First-principles data

r2SCAN meta-GGA run on Cs2CuGaLi2S4 (#72), (0 0 1)-oriented surface finished: surface formation energy = 0.3 J/m²
r2SCAN meta-GGA run on BaThS3 (Cmcm) finished: formation energy from the elements = -2.4 eV/atom
HSEsol run on Lu15AgBi16O48 (P1) finished: formation energy from the elements = -2.3 eV/atom
r2SCAN meta-GGA run on ILa2O3TeY (#129) finished: net magnetization = 0.0 μB per atom
RPBE run on CoCuGa2Ge (#156), slab: large finished: hydrogen adsorption energy calculated with the RPBE functional = 0.08 eV, sulfur adsorption energy calculated with the RPBE functional = -0.77 eV, hydrogen adsorption energy minus sulfur adsorption energy calculated with the RPBE functional = 0.86 eV
r2SCAN meta-GGA run on As2BiGa4Ge (#25), (0 1 0)-oriented surface finished: r2SCAN E_ads(H2O, molecular) = -0.59 eV
G0W0 with spin-orbit coupling run on BeCsH5Si (#58) finished: calculated electronic band gap = 6.0 eV
r2SCAN meta-GGA run on Nd2Os3Si9Sr (#8) finished: volume = 18 Å3/atom
r2SCAN meta-GGA run on δ-InNi (#221) finished: majority-minus-minority spin polarisation of the current = 0.00 %, minimum directional plasma frequency = 7.02 eV, largest principal plasma frequency = 7.02 eV, resistivity–mean free path product = 8.2 10⁻¹⁶ Ω m², resistivity times electron mean free path along the axis where the product is smallest = 8.2 10⁻¹⁶ Ω m², resistivity–mean free path product along the least favorable axis = 8.2 10⁻¹⁶ Ω m²
HSE06 hybrid DFT run on ThB2O5 (P21/c) finished: calculated electronic band gap = 6.7 eV
G0W0@r2SCAN run on MgMoS4 (#111) finished: one-shot GW band gap = 1.84 eV
r2SCAN meta-GGA run on FeB (Cmcm), (010) surface finished: vacuum work function = 4.4 eV; vs observed: FeB (Pnma): work function 3.6 eV
r2SCAN meta-GGA run on Al28C20Si (#148) finished: net magnetization = 0.0 μB per atom
r2SCAN meta-GGA run on O11Ta10 (#123) finished: net magnetization = 0.0 μB per atom
HSE06 hybrid DFT run on Cd2F9H6N3Zn4 (#31) finished: net magnetization = 0.0 μB per atom
r2SCAN meta-GGA run on AlB2-type ScB2 (P6/mmm), face: (0 0 1) finished: γ_(001) for the most stable termination = 2.58 J/m², WF of the (001) termination with the lowest surface energy = 4.01 eV
r2SCAN meta-GGA run on AlCu2Sr2 (#71) finished: volume = 25 Å3/atom
r2SCAN meta-GGA run on CaRh2Ga2 (Fddd) finished: compression modulus = 91 GPa
r2SCAN+rVV10 run on Ba4NiO6 (#167), (01-12)-oriented surface, spin-restricted finished: surface formation energy = 1.0 J/m²
HSE06 hybrid DFT run on AgAlSnSe4 (Imma) finished: volume = 24 Å3/atom
HSE06 hybrid DFT run on ordered Ge0.875Si0.125 (#215) finished: calculated smallest direct band-gap energy Eg,dir = 1.13 eV, calculated band-gap energy (incl. SOC) = 0.74 eV
HSE06 hybrid DFT run on Ba4SeSiTe (#24) finished: calculated electronic band gap = 0.9 eV
r2SCAN meta-GGA run on Co2CuO3 (#71) finished: calculated density = 6.72 g/cm^3, decomposition energy (negative if stable) = 277 meV/atom, cohesive energy Ec = 4.53 eV/atom, N(EF) = 0.64 per eV per atom
r2SCAN meta-GGA run on CoGa2Pt4 (#72) finished: highest magnetic moment on any atom = 2.08 μB, magnetization = 0.00 T, unsigned degree of spin polarisation at EF = 0.00 %, E(lowest non-FM order) − E(FM) = -8 meV per magnetic atom